DFT results

| crystal | space group | method | remark | enthalpy of mixing ΔH_mix from the Fm3̄m end members Ba₂LaFeO₆ and Sr₂LaFeO₆ [meV atom⁻¹] |
|---|---|---|---|---|
| BaFeLaO₆Sr | F4̄3m | MACE-MPA-0 (machine-learned potential) | not the ground state; doubtful: the cell and its end members may not have kept one structure | 2.074 |